{"compound": "(Ga, Lu) co-doped layered hexagonal AlN with 4.17% Ga and 4.17% Lu on the cation sites, layers held flat", "system": "stress-free, one quasi-random Al44Ga2Lu2N48 cell", "method": "r2SCAN+rVV10", "remark": "not checked against measurements", "lattice constant a [Å]": 3.317, "lattice constant c [Å]": 4.191}
{"compound": "zinc blende AlN co-doped with 12.5% Sr and 12.5% Hf on the cation sites", "system": "stress-free, one quasi-random Al36Sr6Hf6N48 cell", "method": "r2SCAN+rVV10", "remark": "not checked against measurements", "lattice constant a [Å]": 4.575}
{"compound": "layered hexagonal phase of Zn0.67Mg0.33O with hafnium on 4.17% of the cation sites and a compensating cation-vacancy concentration of 4.17% of those sites, constrained to stay flat", "system": "stress-free, one quasi-random Zn28Mg16Hf2O48 cell", "method": "DFT-LDA", "remark": "not checked against measurements", "lattice constant a [Å]": 3.414, "lattice constant c [Å]": 4.332}
{"compound": "layered hexagonal (held flat) Zn0.67Mg0.33O with La on 4.17% of the cation sites and compensating vacancies on 2.08% of the cation sites", "system": "stress-free, one quasi-random Zn29Mg16La2O48 cell", "method": "r2SCAN+rVV10", "remark": "not checked against measurements", "lattice constant a [Å]": 3.471, "lattice constant c [Å]": 4.387}
{"compound": "(Ca, Sn) co-doped layered hexagonal AlN with 16.7% Ca and 16.7% Sn on the cation sites, layers held flat", "system": "stress-free, one quasi-random Al32Ca8Sn8N48 cell", "method": "DFT (PBEsol)", "remark": "not checked against measurements", "lattice constant a [Å]": 3.476, "lattice constant c [Å]": 4.415}
{"compound": "AlN (wurtzite, overall cation-site occupancy: Mg 25%, Zr 25%, dopants only in every other basal plane)", "system": "stress-free, Al24Mg12Zr12N48 cell", "method": "r2SCAN meta-GGA", "remark": "not checked against measurements", "lattice constant a [Å]": 3.305, "lattice constant c [Å]": 5.178}
{"compound": "polar orthorhombic (Pca21) ZrO2 with Al on 3.12% of the cation sites and H on 1.56% of the anion sites", "system": "stress-free, one quasi-random Zr31AlO63H cell", "method": "r2SCAN meta-GGA", "remark": "not checked against measurements", "lattice constant a [Å]": 5.284, "lattice constant b [Å]": 5.058, "lattice constant c [Å]": 5.079}
{"compound": "rock salt-type GaN:Zn,W (6.25% Zn, 2.08% W, relative to all cations)", "system": "stress-free, one quasi-random Ga44Zn3WN48 cell", "method": "DFT (PBEsol)", "remark": "not checked against measurements", "lattice constant a [Å]": 4.233}